GFN1-xTB (tight binding) run on Nb2S3Se [P3m1] (remark: without LO-TO splitting) finished: highest Γ-point phonon frequency = 342 1/cm